Calculated properties

DFT (PBEsol) predicts that Li2VNbO6 (Amm2, No. 38) (remark: doubtful) has an electron effective mass of 4.77 m₀. PBE+D3(BJ) predicts that ordered W0.5Mo0.5S2 (P-6m2, No. 187) ((0001)-plane biaxial strain: +3%) has an electron effective mass of 0.60 m₀.